PBEsol (partly with r2SCAN force constants) + T-matrix and Boltzmann transport predicts that Te on C's site in 4H-SiC (P63mc) (4H polytype, quasi-cubic (k) C site, neutral, 1e20 defects/cm³) (remark: the same calculation in r2SCAN missed its lab check; from a small supercell, whose images affect the defect strongly) has a mean phonon scattering rate at 2 THz due solely to defect-induced IFC changes of 0.19 ns⁻¹, a mean phonon scattering rate at 3 THz due solely to defect-induced IFC changes of 1.4 ns⁻¹, a mean phonon scattering rate at 4 THz due solely to defect-induced IFC changes of 50 ns⁻¹, a mean phonon scattering rate at 6 THz due solely to defect-induced IFC changes of 44 ns⁻¹, a mean phonon scattering rate at 8 THz due solely to defect-induced IFC changes of 130 ns⁻¹ and a mean phonon scattering rate at 12 THz due solely to defect-induced IFC changes of 120 ns⁻¹.